Calculated properties

## Co$_3$Ru$_2$ (P3m1, No. 156), point defect Ni$_\text{Ru}$ (site 4 of 4), dopant: Ni, 8.33%
r2SCAN results
unit-cell edge length a: 2.598 angstrom
c-axis length: 20.38 angstrom
⟨d⟩ from the doped site to its 12 NNs: 2.603 angstrom
relative variation of the volume per atom: -1.067 %

## Al2C (P63/mmc), (10-10) surface, 13.5 Å film
vdW-DF-C09 results
density of electronic states g(E) within roughly 0.2 eV on either side of the Fermi level: 0.072 states/eV per atom

## AgGaSTe (I2$_1$2$_1$2$_1$, No. 24)
DSH results
computed E$_g$: 1.72 eV

## In$_5$Pd$_6$Zn (C2/m, No. 12), (010) surface, 6.8 Å slab
r2SCAN+SOC results
remark: doubtful: the k-mesh, or the interpolation on it, may be too coarse
work function φ: 4.42 eV

## V5RuGe2 (P-4m2), Fe substituting for Ru, 1 in 4
MACE-MPA-0 (machine-learned potential) results
substitution energy: 0.37 eV

## Ca$_2$N$_5$W$_2$ (C2/m, No. 12), (001) surface, 5.7 Å slab
PET-MAD-S 1.6 (machine-learned potential) results
surface formation energy: 0.91 J/m²

## Bi2Sb2Ga2Te9, Sn substituting for Sb in a sheet, 1 in 4
SCAN+rVV10 results
work function φ: 5.00 eV

## Bi$_2$Pd$_3$S$_2$ (I2$_1$3, No. 199), point defect Sb$_\text{Bi}$, 1 of 8 replaced
BEEF-vdW results
remark: doubtful: it includes the strain energy of another functional's geometry
substitution energy: 0.07 eV

## chalcopyrite AlCuTe$_2$, point defect Nb$_\text{Cu}$, 1 of 8 replaced
r2SCAN results
unit-cell edge length a: 6.116 angstrom
c-axis length: 11.97 angstrom
⟨d⟩ from the doped site to its 4 NNs: 2.777 angstrom
relative variation of the volume per atom: 2.036 %

## O$_3$SnTi (P2$_1$/m, No. 11), (010) surface, 3.7 Å slab
r2SCAN+rVV10 results
E$_{vac}$ − E$_{VBM}$: 6.29 eV

## BaN$_3$V (Cmcm, No. 63)
PET-OMat-S (machine-learned potential) results
bulk modulus B: 85 GPa

## InSnTe (R-3m), sheet, 1 layer
rev-vdW-DF2 results
energy of cleavage: 0.24 J/m²

## NiPt$_4$RuSi$_4$ (Pm, No. 6)
BLYP results
computed E$_g$: 0.00 eV

## Au2InSn (Pmmn)
HSE06 results
remark: doubtful: it includes the strain energy of another functional's geometry
E$_{form}$: -0.19 eV atom⁻¹

## Ge$_3$Nb$_4$W (C2/c, No. 15)
r2SCAN results
remark: doubtful: the average over energy may be far from the value at the Fermi level itself, and can even change the other way
density of electronic states g(E) within roughly 0.4 eV on either side of the Fermi level: 0.520 states/eV per atom

## PdZn$_7$ (Fm$\bar{3}$m, No. 225), point defect V$_\text{Zn}^{×}$ (next to 2 Pd and 10 Zn), periodic cell with 32 atoms
r2SCAN results
density of electronic states g(E) within roughly 0.4 eV on either side of the Fermi level: 0.231 states/eV per atom